Computed values

| Formula | Space group | Case | Functional | Result |
|---|---|---|---|---|
| C12H12Br4CuN2 | P-1 | at 2 GPa | r²SCAN+D3(BJ) | first-shell Cu bond distance (max.) 2.447 Å; (V − V$_0$)/V$_0$ -9.239 % |
| Pd3PtNi6 | Cm | Cm order with 41% unlike pairs | DFT-HSE06 | density of states N(E) averaged over approximately E$_F$ ± 0.4 eV 0.281 states/eV per atom; spin polarization P close to the Fermi level -22.38 %; maximum site-projected spin moment 1.308 μB |
| CdMn2Rh3 | P4/mmm | - | DFT-r2SCAN | net magnetization 1.39 μB/atom |
| orthorhombic ScBiO$_4$ | Cmmm, No. 65 | - | SCAN | strong-absorption onset (α = 10 μm⁻¹) 2.503 eV; R at 589 nm 19.21 %; real part of the complex refractive index at 589 nm 2.513; 589 nm extinction coefficient 0.320; real part of the complex refractive index at 193 nm 2.663; 193 nm extinction coefficient 1.442 |